Calculated properties

We ran DFT-PBEsol on Fe₂MnNi₉ (P3̄m1, No. 164) and found that its mean density of states in a window of roughly ±0.4 eV centred on E_F is 0.828 states/eV per atom, its spin polarisation of the electronic states near the Fermi level is -33.19 % and its largest local magnetic moment (spin contribution) is 3.084 μ_B.
When the S_N defect (next to 6 Zr) in CHf₂N₃Zr₂ (R3m, No. 160) (on 1 of 12 sublattice sites) is calculated with DFT-r2SCAN, the mean density of states in a window of roughly ±0.4 eV centred on E_F is 0.249 states/eV per atom.
When a free-standing 2D crystal of NbS₂Te₆W₃ is calculated with DFT-r2SCAN, the mean density of states in a window of roughly ±0.4 eV centred on E_F is 0.396 states/eV per atom and the mixing enthalpy ΔH_mix with respect to W₂Te₃S and Nb₂Te₃S in the same 2D structure is 15.07 meV/atom.
We ran DFT-PBEsol on the Va_Ge⁰ defect (site 10 of 10) in Ge₁₀SiSn (Pm, No. 6) (24 atoms per supercell) and found that its mean density of states in a window of roughly ±0.4 eV centred on E_F is 0.214 states/eV per atom.